| crystal | symmetry | functional | formation energy [eV/atom] |
|---|---|---|---|
| MgSn₅ | C2/m | r2SCAN meta-GGA | 0.2 |
| LiTl₂AlF₆ | Fm3̄m | r2SCAN meta-GGA | -3.0 |
| Mg₂NiIn₃ | Cmcm | r2SCAN meta-GGA | -0.1 |
| ordered Sc₃In₀.₅Ga₀.₅ | Pm3̄ | r2SCAN meta-GGA | -0.3 |
| Tl₂InSe₃ | C2/c | r²SCAN+rVV10 | -0.5 |
| Cu₇Zn₂Al₂ | Imm2 | r2SCAN meta-GGA | -0.1 |
| ScMnFeSi₂ | I4̄m2 | r2SCAN meta-GGA | -0.6 |
| Sr3As14 | P21/c | r²SCAN+rVV10 | -0.5 |
| Fr2HBr | R-3m | r²SCAN+rVV10 | -1.1 |
| C12H18CuN4O4 | P21 | r²SCAN+rVV10 | -0.3 |
| TmP₅ | P2₁/m | r2SCAN meta-GGA | -0.6 |
| ordered TlIn₀.₅Ga₀.₅Br₃ | R3̄ | r²SCAN+rVV10 | -0.9 |
| Rh₂IrO₆ | Pnnm | r2SCAN meta-GGA | -0.9 |
| Cd3In2Cl8 | C2/m | r²SCAN+rVV10 | -1.3 |
| AlCrNbO6 | P42nm | r²SCAN+U | -2.7 |
| Ba₆PtAgAu₂ | R3 | r2SCAN meta-GGA | -0.6 |
| K₂UTcO₆ | Fm3̄m | r2SCAN meta-GGA | -2.5 |
| AmB₄O₇ | Pmn2₁ | r2SCAN meta-GGA | -2.7 |
| Ba3Zn11 | Immm | r2SCAN meta-GGA | -0.2 |
| C₁₀H₁₆BrN₂S₄Sb | P1̄ | r²SCAN+rVV10 | -0.1 |
| CsAuCmTe3 | Cmcm | r²SCAN+rVV10 | -1.0 |
| YPt₄Zn₈ | I4/mmm | r2SCAN meta-GGA | -0.6 |
| Pb5ZnGa6S15 | Ama2 | r2SCAN meta-GGA | -0.8 |
| Li₄Ba₂TlBi₃ | P4̄m2 | r²SCAN+rVV10 | -0.8 |
| LaPuS₃ | Pnma | r2SCAN meta-GGA | -2.3 |
| LaIrIn | P6̄2m | r2SCAN meta-GGA | -0.8 |
| MnPO₄ | C2/c | r²SCAN+U | -2.3 |
| Y₂TiAlN | P4/mmm | r2SCAN meta-GGA | -1.0 |
| In₃SbTe₂ | P3̄m1 | r²SCAN+rVV10 | -0.3 |
| Sr2SnGeTe5 | Cmc21 | r²SCAN+rVV10 | -1.0 |
| Y₄Ga₃Sn | Pmm2 | r2SCAN meta-GGA | -0.8 |
| Li2MgIrO4 | P2/m | r2SCAN meta-GGA | -1.9 |